Formula & Space group & System & Functional & Result \\
\hline
AlIn2GaN4 & Cm & - & DFT (LDA) & calculated band gap 0.9 eV \\
chalcopyrite silver gallium sulfide & I$\bar{4}$2d, No. 122 & neutral gallium monovacancy (VGa), 32-atom cell & DFT-PBE & mean outward shift of the defect site's first shell of neighbours -0.029 Å; largest shift of a host atom 0.234 Å \\